{"formula": "HZO", "sg": "#2", "case": "Cd-for-Zr substitution, chemically ordered alloy", "xc": "DD-RSH-CAM", "nearest-neighbour Cd–O distance, charge state +1 [Å]": 2.14, "displacement of Cd from the lattice site in charge state +1 [Å]": 0.30, "nearest-neighbour Cd–O distance, charge state 0 [Å]": 2.16, "displacement of Cd from the lattice site in charge state 0 [Å]": 0.24, "nearest-neighbour Cd–O distance, charge state -2 [Å]": 2.17, "displacement of Cd from the lattice site in charge state -2 [Å]": 0.07}